Simulation summary

Q: What does r2SCAN+rVV10 give for amorphous Zr48Ti21Ga16Al15 oxide (remark: a learned potential made the glass; this method failed its lab check; its conductivities tend to be low)?
A: The Allen-Feldman thermal conductivity (100 K) is 0.482 W/(m K), the Allen-Feldman thermal conductivity (150 K) is 0.702 W/(m K), the Allen-Feldman thermal conductivity (200 K) is 0.862 W/(m K), the Allen-Feldman thermal conductivity (250 K) is 0.976 W/(m K), the Allen-Feldman thermal conductivity (400 K) is 1.16 W/(m K) and the Allen-Feldman thermal conductivity (500 K) is 1.22 W/(m K).